First-principles data

The band of the bend of OH bonded to two Al (the lower in wavenumber of 2 such; 2 modes per cell) at the reacting site before the step O-H* + Ru(EtCp)2 → O-Ru(EtCp)* + EtCpH on OH-terminated α-Al2O3(0001) with 15.3 bridging OH nm⁻² (1.4 nm² cell) was studied in r2SCAN+rVV10 (remark: such values missed their lab check in r2SCAN+rVV10; less sure, as it couples to atoms that were held), where its harmonic wavenumber of the band's lowest mode equals 776 cm-1 and its harmonic wavenumber of the band's highest mode equals 804 cm-1.
Within r2SCAN+rVV10, the band of the bend of CH bonded to two C and Hf (the 4th highest in wavenumber of 5 such; 2 modes per cell) at the reacting site after the step O-Hf(C5H5)(NMe2)(OH)* + H2O → O-Hf(C5H5)(OH)2* + HNMe2 (earlier: HfCp(NMe2)3 binds at O-H and loses NMe2 as HNMe2, then H2O replaces the grafted group's NMe2 with OH, releasing HNMe2) on hydroxylated (101) face of α-cristobalite SiO2 with 4.9 OH nm⁻² present as single silanols (1.6 nm² cell) (remark: such values missed their lab check in r2SCAN+rVV10; the product may have lower forms) is found to have a harmonic wavenumber of the band's lowest mode of 907 cm-1 and a harmonic wavenumber of the band's highest mode of 920 cm-1.
The band of the bend of OH bonded to Ga (the lower in wavenumber of 2 such; 2 modes per cell) at the reacting site after the step O-H* + MoO2Cl2 → O-MoO2Cl* + HCl on (110) surface of GaAs with one OH group bonded to each outermost gallium and one hydrogen atom to each outermost arsenic (1.4 nm² cell) was studied in r2SCAN+rVV10 (remark: the product may have lower forms), where its harmonic wavenumber of the band's lowest mode equals 830 cm-1 and its harmonic wavenumber of the band's highest mode equals 855 cm-1.
The band of the antisymmetric deformation of CH3 bonded to N (mixed with the umbrella of CH3 bonded to N; 12 modes per cell) at the reacting site after the step O-H* + Hf(NMe2)4 → O-Hf(NMe2)3* + HNMe2 on (0001)-oriented SiC (4H polytype) with one OH bonded to each uppermost silicon atom (1.0 nm² cell) was studied in r2SCAN+rVV10 (remark: an idealized termination; the product may have lower forms), where its harmonic wavenumber of the band's lowest mode equals 1446 cm-1 and its harmonic wavenumber of the band's highest mode equals 1513 cm-1.
The band of the symmetric C-H stretch of CH3 bonded to N (6 modes per cell) at the reacting site after the step O-H* + Hf(NMe2)4 → O-Hf(NMe2)3* + HNMe2 on β-Si3N4(0001) surface terminated with 6.0 OH and 6.0 NH per nm² (1.5 nm² cell) was studied in r2SCAN+rVV10 (remark: such values missed their lab check in r2SCAN+rVV10; the product may have lower forms), where its harmonic wavenumber of the band's lowest mode equals 2942 cm-1, its harmonic wavenumber of the band's highest mode equals 2958 cm-1, its harmonic wavenumber (as seen by a field normal to the surface) equals 2957 cm-1 and its harmonic wavenumber (as seen by a field parallel to the surface) equals 2949 cm-1.